{"compound": "monoclinic SrAg2GaF8", "space_group": "P2/m", "method": "r2SCAN meta-GGA", "Ag atomic magnetic moment μ(Ag) [μ_B]": 0.33}
{"compound": "Sn2MoF8", "space_group": "P-1", "method": "r²SCAN+U+rVV10", "Mo atomic magnetic moment μ(Mo) [μ_B]": 1.09}
{"compound": "monoclinic Eu2BiNbO6", "space_group": "C2/m", "method": "r2SCAN meta-GGA", "Eu atomic magnetic moment μ(Eu) [μ_B]": 6.65, "Nb atomic magnetic moment μ(Nb) [μ_B]": 0.09}
{"compound": "CrPuS3", "space_group": "Pnma", "method": "r2SCAN meta-GGA", "Pu atomic magnetic moment μ(Pu) [μ_B]": 4.78}
{"compound": "triclinic Bi2MnInO6", "space_group": "P1", "method": "r²SCAN+U", "Mn atomic magnetic moment μ(Mn) [μ_B]": 3.36}
{"compound": "orthorhombic Zr2NiSi", "space_group": "Amm2", "method": "r2SCAN meta-GGA", "Ni atomic magnetic moment μ(Ni) [μ_B]": 0.20}
{"compound": "CrPaOsO6", "space_group": "P-31c", "method": "r²SCAN+U", "Cr atomic magnetic moment μ(Cr) [μ_B]": 2.38, "Os atomic magnetic moment μ(Os) [μ_B]": -0.96, "O atomic magnetic moment μ(O) [μ_B]": -0.06}
{"compound": "triclinic Li2PaMoO6", "space_group": "P-1", "method": "r2SCAN meta-GGA", "Pa atomic magnetic moment μ(Pa) [μ_B]": 0.06, "Mo atomic magnetic moment μ(Mo) [μ_B]": 0.48}
{"compound": "Co3IrPt4", "space_group": "Pmma", "method": "r2SCAN meta-GGA", "Ir atomic magnetic moment μ(Ir) [μ_B]": 0.56}
{"compound": "CsPu2F6", "space_group": "C2/m", "method": "r2SCAN meta-GGA", "Pu atomic magnetic moment μ(Pu) [μ_B]": 4.76}
{"compound": "Co2Ni3Rh", "space_group": "C2/m", "method": "r2SCAN meta-GGA", "Rh atomic magnetic moment μ(Rh) [μ_B]": 0.88}
{"compound": "monoclinic Rb3Ca2UO6", "space_group": "C2/m", "method": "r²SCAN+U", "U atomic magnetic moment μ(U) [μ_B]": 0.91}
{"compound": "cubic SrLa3Sb3", "space_group": "P2_13", "method": "r²SCAN+rVV10", "Sr atomic magnetic moment μ(Sr) [μ_B]": 0.04}
{"compound": "cubic VMoCr2", "space_group": "F-43m", "method": "r2SCAN meta-GGA", "V atomic magnetic moment μ(V) [μ_B]": -1.13, "Mo atomic magnetic moment μ(Mo) [μ_B]": 0.71}
{"compound": "Ni5Zn", "space_group": "P-62m", "method": "r2SCAN meta-GGA", "Zn atomic magnetic moment μ(Zn) [μ_B]": -0.03}
{"compound": "heideite (FeTi2S4)", "method": "r2SCAN meta-GGA", "Fe atomic magnetic moment μ(Fe) [μ_B]": 3.05, "Ti atomic magnetic moment μ(Ti) [μ_B]": -0.45}
{"compound": "orthorhombic MnCo3Zn2", "space_group": "Cmmm", "method": "r2SCAN meta-GGA", "Mn atomic magnetic moment μ(Mn) [μ_B]": 3.25}
{"compound": "monoclinic CoRuIr3", "space_group": "C2/m", "method": "r2SCAN meta-GGA", "Co atomic magnetic moment μ(Co) [μ_B]": 2.07, "Ru atomic magnetic moment μ(Ru) [μ_B]": -0.10}
{"compound": "tetragonal Ba5InGe2", "space_group": "I4/mcm", "method": "r2SCAN meta-GGA", "In atomic magnetic moment μ(In) [μ_B]": 0.46}
{"compound": "BaMnCl6", "space_group": "C2/c", "method": "r²SCAN+U+rVV10", "Mn atomic magnetic moment μ(Mn) [μ_B]": 3.15}
{"compound": "triclinic Au(O2)F4", "space_group": "P-1", "method": "r²SCAN+rVV10", "Au atomic magnetic moment μ(Au) [μ_B]": -0.05, "O atomic magnetic moment μ(O) [μ_B]": 0.33}
{"compound": "La2AlCrS6", "space_group": "P21/c", "method": "r2SCAN meta-GGA", "Cr atomic magnetic moment μ(Cr) [μ_B]": 2.74}
{"compound": "tetragonal SrPd2O4", "space_group": "I4_1/a", "method": "r2SCAN meta-GGA", "Pd atomic magnetic moment μ(Pd) [μ_B]": 0.47, "O atomic magnetic moment μ(O) [μ_B]": 0.20}
{"compound": "TaV6Ru5", "space_group": "Immm", "method": "r2SCAN meta-GGA", "Ta atomic magnetic moment μ(Ta) [μ_B]": -0.13}